Calculated properties

According to r2SCAN+U shifted to the HSE06 gap, triclinic NaFe3V3O12 (P1, no. 1) has a calculated onset–gap separation (E_onset − E_gap) of 0.07 eV, a direct optical absorption onset E_onset at 10 μm⁻¹ of 3.53 eV, an α_direct at λ = 589 nm of 1.4 per μm and an ideal PCE at 0.5 μm absorber thickness (direct transitions only) of 23.8 %.
According to r2SCAN+rVV10 shifted to the HSE06 gap, monoclinic KBa2AcS4 (P2/m, no. 10) has a calculated onset–gap separation (E_onset − E_gap) of 0.65 eV, a direct optical absorption onset E_onset at 10 μm⁻¹ of 3.60 eV, an α_direct at λ = 589 nm of 0.00 per μm and an ideal PCE at 0.5 μm absorber thickness (direct transitions only) of 5.7 %.
According to r2SCAN+rVV10 shifted to the HSE06 gap, triclinic Tl4GeSiS6 (P1, no. 1) has a calculated onset–gap separation (E_onset − E_gap) of 0.33 eV, a direct optical absorption onset E_onset at 10 μm⁻¹ of 3.04 eV, an α_direct at λ = 589 nm of 0.00 per μm and an ideal PCE at 0.5 μm absorber thickness (direct transitions only) of 7.9 %.
According to r2SCAN+rVV10 shifted to the HSE06 gap, monoclinic BiCdSe2Cl (C2/m, no. 12) has a calculated onset–gap separation (E_onset − E_gap) of 0.52 eV, a direct optical absorption onset E_onset at 10 μm⁻¹ of 2.79 eV, an α_direct at λ = 589 nm of 0.044 per μm and an ideal PCE at 0.5 μm absorber thickness (direct transitions only) of 10.8 %.
At the r2SCAN shifted to the HSE06 gap level, hexagonal PrZn3P3 (P63/mmc, no. 194) (remark: 4f levels left out) shows a calculated onset–gap separation (E_onset − E_gap) of 1.34 eV, a direct optical absorption onset E_onset at 10 μm⁻¹ of 2.02 eV, an α_direct at λ = 589 nm of 14 per μm and an ideal PCE at 0.5 μm absorber thickness (direct transitions only) of 3.2 %.
According to r2SCAN shifted to the HSE06 gap, orthorhombic BaAc2H8 (Immm, no. 71) has a calculated onset–gap separation (E_onset − E_gap) of 1.08 eV, a direct optical absorption onset E_onset at 10 μm⁻¹ of 3.69 eV, an α_direct at λ = 589 nm of 0.00 per μm and an ideal PCE at 0.5 μm absorber thickness (direct transitions only) of 0.6 %.
According to r2SCAN+rVV10 shifted to the HSE06 gap, Rb4Y3PuTe8 (R-3m) has a calculated onset–gap separation (E_onset − E_gap) of 0.47 eV, a direct optical absorption onset E_onset at 10 μm⁻¹ of 3.27 eV, an α_direct at λ = 589 nm of 0.17 per μm and an ideal PCE at 0.5 μm absorber thickness (direct transitions only) of 11.8 %.
At the r2SCAN shifted to the HSE06 gap level, Pb6In10S21 (C2/m) shows a calculated onset–gap separation (E_onset − E_gap) of 0.25 eV, a direct optical absorption onset E_onset at 10 μm⁻¹ of 2.62 eV, an α_direct at λ = 589 nm of 1.9 per μm and an ideal PCE at 0.5 μm absorber thickness (direct transitions only) of 20.8 %.